Simulation summary

- YBCO-124 (Ba2YCu4O8), Co substituting for Cu (site 1 of 2), 25% Co: MS1 (remark: doubtful) total spin moment per cell 1.755 μ_B, maximum local spin moment 1.465 μ_B
- BaCaCdSb₂ (Cmc2₁, orthorhombic), (100) facet, 7.1 Å film: r2SCAN specific surface energy 0.73 J/m2
- SnPtS₂Te₂ (Imm2, orthorhombic), (110) facet, 10.8 Å film: r2SCAN specific surface energy 0.46 J/m2
- Cu5NiSe8 (F-43m): r2SCAN formation energy per atom -0.10 eV per atom
- Hf₃PtS₈ (P2/m, monoclinic), sheet, 2 layers: r2SCAN+D3(BJ) EA 5.14 eV
- Ba₃W₂O₉ (R-3c, rhombohedral), Se-on-W substitution, 1 in 4: HSE06 a 10.08 Å, c lattice constant 14.22 Å, mean distance between the dopant and its 3 nearest neighbours 1.720 Å, volume change per atom -0.551 %
- NbCoGe (Pnma, orthorhombic), (001) facet, 14.2 Å film: r2SCAN+rVV10+SOC density of states within about 0.2 eV of the Fermi energy 0.737 states/eV per atom
- Pb₂FeNbO₆ (Fm-3m, cubic): LDA net magnetization 0.45 μB/atom
- Rb₂ScAlF₄Cl₄ (I4/mmm, tetragonal): LDA polycrystalline longitudinal sound velocity 5.640 km s⁻¹, polycrystalline transverse sound velocity 3.193 km s⁻¹, Debye temperature ΘD from the average sound velocity 390.0 K
- LaNiSiN (P4/nmm, tetragonal), (100) facet, 5.7 Å film: r2SCAN avg. NN distance rNN 2.027 Å, slab thickness d between the centres of the outermost atoms 4.017 Å, min. internuclear distance 1.747 Å
- In4AlGaAs2Sb4 (C222): PET-OMAD-S (machine-learned potential) polycrystalline shear modulus in the Voigt-Reuss-Hill approximation 21.91 GPa, VRH Young's modulus 58.33 GPa, ω_max(Γ) of the simulation cell 250.3 cm⁻¹, νH 0.331, polycrystalline longitudinal sound velocity 3.546 km s⁻¹, polycrystalline transverse sound velocity 1.781 km s⁻¹
- YIrZn (P31m, trigonal), Cd-on-Zn substitution, 1 in 9: HSE06 (remark: doubtful: it includes the strain energy of another functional's geometry) substitution energy 0.44 eV
- Ga6P2As3Sb (Cm), (010) surface, 12.0 Å film: mBEEF E_vac − E_VBM 5.33 eV
- MgCuSb (P6₃mc, hexagonal), (10-10) facet, 11.2 Å film: r2SCAN specific surface energy 0.94 J/m2
- Y₆AuSe₅ (C2/m, monoclinic): SOGGA density of states within about 0.4 eV of the Fermi energy 0.402 states/eV per atom
- Co₃Si₇ (Im-3m, cubic), Ga-on-Si substitution (4-fold site), 1 in 28: PET-OMat-S (machine-learned potential) substitution energy -0.22 eV
- spinel magnesium indium selenide, neutral In-on-Mg antisite, 28-atom cell, from the pure elements: r2SCAN+D3(BJ)-ATM E_form 2.11 eV
- Mg₃Sc₄Cu (P4/mmm, tetragonal), (110) facet, 6.9 Å film: r2SCAN density of states within about 0.2 eV of the Fermi energy 1.238 states/eV per atom
- TlGeSbBr₆ (P312, trigonal), neutral Cu interstitial, 27-atom cell: r2SCAN maximum host-atom displacement Δr_max 0.452 Å
- Ti₅Se₄ (I4/m, tetragonal): PET-OMat-S (machine-learned potential) formation energy per atom -1.06 eV per atom
- KLiRhF₆ (P312, trigonal): r2SCAN+D3(BJ) (remark: doubtful) electron effective mass 7.09 m_e
- Cu₂ZnAlTe₄ (I-42m, tetragonal), neutral Al-on-Cu antisite, 32-atom cell: r2SCAN+rVV10+SOC density of states within about 0.4 eV of the Fermi energy 0.296 states/eV per atom
- Y₆FeIn₂ (P-62m, hexagonal), neutral In vacancy defect, 27-atom cell, from the pure elements: PBEsol E_form 2.10 eV
- CaMgAuAl (C2/m, monoclinic), (100) facet, 10.3 Å film: HSE12s computed electronic band gap 0.00 eV